formula & case & method & remark & result \\
\hline
amorphous In-Zn-O with In:Zn = 1:3 & O atom (bonded to 1 In and 2 Zn; 3.21 Å from the defect) at an O vacancy holding one H (charge +1; as H on metal; the missing O was bonded to 1 In and 3 Zn; nearest metals Zn at 2.0 Å, Zn at 2.1 Å, In at 2.4 Å, Zn at 2.8 Å and Zn at 3.4 Å) & LAK on r2SCAN geometries & such values missed their lab check; a learned potential made the glass & oxygen-17 quadrupolar coupling C_Q 4.00 MHz \\
amorphous In-Ga-Zn oxide (In:Ga:Zn = 2:1:3) & O atom (bonded to 1 In, 1 Ga and 2 Zn; 2.90 Å from the defect) at an O vacancy holding one H (charge -1; as H on metal; the missing O was bonded to 3 In and 1 Zn; nearest metals In at 2.0 Å, Zn at 2.4 Å, In at 2.4 Å, In at 2.5 Å and Zn at 2.9 Å) & LAK on r2SCAN geometries & such values missed their lab check; a learned potential made the glass; metals trap two of the electrons, and in HSE06 such forms are almost never as stable as charge +1; includes a lasting rearrangement of the glass & oxygen-17 quadrupolar coupling C_Q -1.86 MHz \\
amorphous Ga-Zn oxide (Ga:Zn = 5:1) & O atom (bonded to 3 Ga at 1.87 to 1.94 Å), defect-free, quenched sample 7 & r2SCAN with semicore states & such values missed their lab check; a learned potential made the glass & oxygen-17 quadrupolar coupling C_Q 4.91 MHz \\
amorphous In-Ga-Zn oxide (In:Ga:Zn = 2:3:1) & O atom (bonded to 2 In, 1 Ga and 1 Zn; 3.25 Å from the defect) at an O vacancy with one H 2.9 Å away (charge -1; as H on metal; the missing O was bonded to 2 In and 2 Ga; the metals nearest to the vacant site are Zn at 0.9 Å, In at 2.2 Å, In at 2.4 Å, Ga at 2.6 Å and Zn at 3.4 Å) & LAK on r2SCAN geometries & such values missed their lab check; a learned potential made the glass; metals trap two of the electrons, and in HSE06 such forms are almost never as stable as charge +1 & oxygen-17 quadrupolar coupling C_Q -3.19 MHz \\
amorphous In-Zn-O with In:Zn = 5:1 & O atom (bonded to 3 In at 2.02 to 2.04 Å), non-defective cell, melt-quench realization 7 & LAK on r2SCAN geometries & such values missed their lab check; a learned potential made the glass & oxygen-17 quadrupolar coupling C_Q 5.27 MHz \\
amorphous In-Ga oxide (In:Ga = 1:2) & O atom (bonded to 3 Ga; 2.82 Å from the defect) at an O vacancy with one H 4.3 Å away (charge +1; as H on metal; the missing O was bonded to 1 In and 2 Ga; the metals nearest to the vacant site are Ga at 1.9 Å, In at 2.0 Å, Ga at 2.3 Å, In at 2.9 Å and Ga at 3.5 Å) & HSE06 on r2SCAN geometries & such values missed their lab check; a learned potential made the glass & oxygen-17 quadrupolar coupling C_Q 6.72 MHz \\
amorphous In-Zn-O with In:Zn = 2:1 & O atom (bonded to 3 In and 1 Zn; 3.34 Å from the defect) at an O vacancy with one H 2.8 Å away (charge -1; as H on metal; the missing O was bonded to 3 In; the metals nearest to the vacant site are In at 1.4 Å, Zn at 2.0 Å, Zn at 2.4 Å, In at 2.5 Å and Zn at 3.2 Å) & r²SCAN & such values missed their lab check; a learned potential made the glass; the structure isn't a minimum in HSE06; it may ionize in a larger cell; metals trap two of the electrons, and in HSE06 such forms are almost never as stable as charge +1 & oxygen-17 quadrupolar coupling C_Q 1.94 MHz; EFG asymmetry parameter η 0.65 \\
amorphous In-Ga-Zn-O (In:Ga:Zn = 3:1:1) & O atom (bonded to 2 In and 2 Ga; to 2 In and 1 Ga without the defect; 3.46 Å from the defect) at interstitial H (charge -1; as a hydroxyl; nearest metals Ga at 2.5 Å, In at 2.7 Å, Ga at 2.7 Å, In at 2.9 Å and Ga at 3.1 Å) & r²SCAN & such values missed their lab check; a learned potential made the glass; it may ionize in a larger cell; metals trap two of the electrons, and in HSE06 such forms are almost never as stable as charge +1; includes a lasting rearrangement of the glass & oxygen-17 quadrupolar coupling C_Q 3.78 MHz; EFG asymmetry parameter η 0.75 \\